{"formula": "dangling bond on a Ga atom bonded to three N, with H added, near the interface of SiO2 on the polar orientations of GaN", "case": "0.6 Å from the SiO2/Ga-face GaN(0001) interface (interface 1), on the GaN side", "xc": "r²SCAN", "remark": "one site in one model; a lower structure may be missing; not checked against measurements", "H binding energy Eb (free-atom reference, positive if bound, EF at GaN midgap) [eV]": 2.28, "H binding energy relative to the gas-phase atom (positive when bound, electron chemical potential at the GaN CBM) [eV]": 3.34}
{"formula": "O-site N with added H close to the a-SiO2/a-InGaZnO4 interface", "case": "6.5 Å into the a-InGaZnO4 from interface 1", "xc": "r²SCAN", "remark": "one site in one model; includes a wider rearrangement of the stack; its depth differs with its charge; not checked against measurements", "binding energy Eb referenced to an isolated H atom, positive for a bound state, with the defect charge unchanged at +1 [eV]": 3.53}
{"formula": "O-site N with added H close to the a-HfO2/a-InGa3Zn2O8 interface", "case": "2.3 Å into the a-InGa3Zn2O8 from interface 1", "xc": "HISS", "remark": "one site in one model; includes a wider rearrangement of the stack; not checked against measurements", "binding energy Eb referenced to an isolated H atom, positive for a bound state, with the defect charge unchanged at +2 [eV]": 3.53, "binding energy Eb referenced to an isolated H atom, positive for a bound state, with the defect charge unchanged at +1 [eV]": 3.40, "binding energy Eb referenced to an isolated H atom, positive for a bound state, with the defect charge unchanged at 0 [eV]": 4.77, "binding energy of H relative to a free H atom (positive if bound), Fermi level at the CBM of amorphous InGa3Zn2O8 [eV]": 4.45}
{"formula": "O on N's site with added H near the interface of Al2SiO5 on GaN(0001)", "case": "4.1 Å from the Al2SiO5/Ga-face GaN(0001) interface (interface 1), on the GaN side", "xc": "HISS", "remark": "one site in one model; its depth differs with its charge; not checked against measurements", "Eb vs. free H atom (EF = EV of GaN, positive when bound) [eV]": 3.69, "H binding energy Eb (free-atom reference, positive if bound, EF at GaN midgap) [eV]": 1.67}
{"formula": "N dangling-bond site backed by two Si with H added, close to the Si3N4/polar-Al0.25Ga0.75N interfaces", "case": "5.4 Å into amorphous Si3N4 from interface 1 (metal-polar Al0.25Ga0.75N(0001)/Si3N4)", "xc": "r²SCAN", "remark": "one site in one model; a lower structure may be missing; a form with H as a separate proton is probably lower; not checked against measurements", "binding energy Eb referenced to an isolated H atom, positive for a bound state, with the defect charge unchanged at 0 [eV]": 4.64, "Eb vs. free H atom (EF = EV of Al0.25Ga0.75N, positive when bound) [eV]": 4.11}
{"formula": "N on Si's site with added H near the interface of SiO2 on Si0.75Ge0.25(001) strained to Si", "case": "distance from interface 1 into the Si0.75Ge0.25: 8.1 Å", "xc": "r²SCAN", "remark": "one site in one model; the passivant doesn't stay bonded at the defect; not checked against measurements", "binding energy Eb referenced to an isolated H atom, positive for a bound state, with the defect charge unchanged at 0 [eV]": 2.76, "Eb vs. free H atom (EF = EV of Si0.75Ge0.25, positive when bound) [eV]": 2.76, "H binding energy Eb (free-atom reference, positive if bound, EF at Si0.75Ge0.25 midgap) [eV]": 2.76, "H binding energy relative to the gas-phase atom (positive when bound, electron chemical potential at the Si0.75Ge0.25 CBM) [eV]": 2.49}
{"formula": "W on Ga's site with added H near the interface of amorphous SiO2 on β-Ga2O3(-201)", "case": "depth 2.6 Å in β-Ga2O3 (from interface 1)", "xc": "HISS", "remark": "one site in one model; includes a wider rearrangement of the stack; not checked against measurements", "binding energy Eb referenced to an isolated H atom, positive for a bound state, with the defect charge unchanged at 0 [eV]": 1.65, "binding energy (positive if bound) relative to a free H atom (Fermi level at the CBM of β-Ga2O3) [eV]": 1.65}
{"formula": "O-vacancy–H complex near the interface of SiO2 on Si0.25Ge0.75(001) at its own relaxed lattice constant", "case": "0.0 Å into the a-SiO2 from interface 1", "xc": "r²SCAN", "remark": "one site in one model; not checked against measurements", "binding energy Eb referenced to an isolated H atom, positive for a bound state, with the defect charge unchanged at 0 [eV]": 1.17, "binding energy Eb referenced to an isolated H atom, positive for a bound state, with the defect charge unchanged at -1 [eV]": 4.33, "Eb vs. free H atom (EF = EV of Si0.25Ge0.75, positive when bound) [eV]": 1.49, "H binding energy Eb (free-atom reference, positive if bound, EF at Si0.25Ge0.75 midgap) [eV]": 1.53, "H binding energy relative to the gas-phase atom (positive when bound, electron chemical potential at the Si0.25Ge0.75 CBM) [eV]": 1.77}
{"formula": "near-interfacial V_N (H added) in Si3N4/Si(001)", "case": "2.1 Å into the a-Si3N4 from interface 1", "xc": "HSE06", "remark": "one site in one model; a lower state of another sort isn't counted; includes a wider rearrangement of the stack; the defect moves or rebonds away from this site; not checked against measurements", "binding energy relative to an isolated H atom with the Fermi level at the Si valence band maximum (positive = bound) [eV]": 4.48, "E_bind (isolated H atom reference, EF = EV + Eg/2 of Si, > 0 if bound) [eV]": 5.04}
{"formula": "Si dangling bond (backed by two Si and one Ge) with added H near the interface of SiO2 on Si0.5Ge0.5(001) strained to Si", "case": "distance from interface 2 into the Si0.5Ge0.5: 0.8 Å", "xc": "HISS", "remark": "one site in one model; a lower structure may be missing; the same calculation in HSE06 missed its lab check", "binding energy Eb referenced to an isolated H atom, positive for a bound state, with the defect charge unchanged at 0 [eV]": 3.45, "Eb vs. free H atom (EF = EV of Si0.5Ge0.5, positive when bound) [eV]": 3.45, "H binding energy Eb (free-atom reference, positive if bound, EF at Si0.5Ge0.5 midgap) [eV]": 3.45, "H binding energy relative to the gas-phase atom (positive when bound, electron chemical potential at the Si0.5Ge0.5 CBM) [eV]": 3.18}
{"formula": "Si dangling bond with three O back-bonds plus an added H atom near the interface between SiO2 and Si(110), model 2", "case": "3.5 Å into the a-SiO2 from interface 1", "xc": "r²SCAN", "remark": "one site in one model; a lower structure may be missing; the same calculation in HSE06 missed its lab check", "binding energy Eb referenced to an isolated H atom, positive for a bound state, with the defect charge unchanged at 0 [eV]": 4.11, "binding energy relative to an isolated H atom with the Fermi level at the Si valence band maximum (positive = bound) [eV]": 3.73, "E_bind (isolated H atom reference, EF = EV + Eg/2 of Si, > 0 if bound) [eV]": 4.11, "binding energy relative to an isolated H atom with the Fermi level at the Si conduction band minimum (positive = bound) [eV]": 4.11}
{"formula": "arsenic vacancy with H added, close to the interface between Al2O3 and As-terminated GaAs(001)", "case": "0.7 Å into the GaAs from its upper (001) interface with Al2O3, arsenic-terminated (interface 1)", "xc": "HSE06", "remark": "one site in one model; the defect moves or rebonds away from this site; includes a wider rearrangement of the stack; its depth differs with its charge; not checked against measurements", "binding energy Eb referenced to an isolated H atom, positive for a bound state, with the defect charge unchanged at +1 [eV]": 2.17, "binding energy Eb referenced to an isolated H atom, positive for a bound state, with the defect charge unchanged at 0 [eV]": 3.28, "Eb vs. free H atom (EF = EV of GaAs, positive when bound) [eV]": 3.28}
{"formula": "In-site Ti with added H close to the a-HfO2/a-In2O3 interface", "case": "3.0 Å into the a-In2O3 from interface 1", "xc": "r²SCAN", "remark": "one site in one model; its depth differs with its charge; not checked against measurements", "binding energy of H relative to a free H atom (positive if bound), Fermi level at the VBM of amorphous In2O3 [eV]": 4.72}
{"formula": "oxygen vacancy with incorporated hydrogen near the interface between amorphous ZrO2 and the amorphous Al2O3 beneath it", "case": "0.9 Å into the a-Al2O3 from interface 1", "xc": "r²SCAN", "remark": "one site in one model; includes a wider rearrangement of the stack; a nearby site is lower; a lower state of another sort isn't counted; not checked against measurements", "binding energy Eb referenced to an isolated H atom, positive for a bound state, with the defect charge unchanged at +1 [eV]": 3.59}
{"formula": "Ga-site Ge with added H close to the a-HfO2/a-InGaZnO4 interface", "case": "2.9 Å into the a-InGaZnO4 from interface 1", "xc": "HSE06", "remark": "one site in one model; includes a wider rearrangement of the stack; not checked against measurements", "binding energy Eb referenced to an isolated H atom, positive for a bound state, with the defect charge unchanged at +1 [eV]": 2.07}
{"formula": "As on Ga's site with added H near the interface of Al2O3 on cation-terminated In0.5Ga0.5As(001)", "case": "d = 3.1 Å into In0.5Ga0.5As, measured from interface 1 (Al2O3 on the upper, cation-terminated (001) face of In0.5Ga0.5As)", "xc": "HSE06", "remark": "one site in one model; the defect moves or rebonds away from this site; its depth differs with its charge; not checked against measurements", "binding energy Eb referenced to an isolated H atom, positive for a bound state, with the defect charge unchanged at 0 [eV]": 1.63}
{"formula": "phosphorus substituting for germanium with added hydrogen close to the interface between GeO2 and Ge(001)", "case": "at a depth of 3.6 Å in the Ge from interface 1", "xc": "HISS", "remark": "one site in one model; the passivant doesn't stay bonded at the defect; not checked against measurements", "binding energy Eb referenced to an isolated H atom, positive for a bound state, with the defect charge unchanged at -1 [eV]": 1.42}
{"formula": "V_O + H near the interface of o-Hf0.5Zr0.5O2(100) on amorphous SiO2", "case": "located 5.9 Å inside the orthorhombic Hf0.5Zr0.5O2 layer from interface 1", "xc": "HISS", "remark": "one site in one model; the passivant doesn't stay bonded at the defect; its depth differs with its charge; not checked against measurements", "binding energy Eb referenced to an isolated H atom, positive for a bound state, with the defect charge unchanged at +2 [eV]": 1.23}
{"formula": "a Ga dangling bond (backed by three N) with added H near the interface of Al2O3 on Al0.25Ga0.75N(0001)", "case": "0.8 Å into the Al0.25Ga0.75N from interface 1, the Ga face, (0001), of Al0.25Ga0.75N against Al2O3", "xc": "r²SCAN", "remark": "one site in one model; a lower structure may be missing; the passivant doesn't stay bonded at the defect; the defect moves or rebonds away from this site; its depth differs with its charge; not checked against measurements", "binding energy Eb referenced to an isolated H atom, positive for a bound state, with the defect charge unchanged at +1 [eV]": 1.10}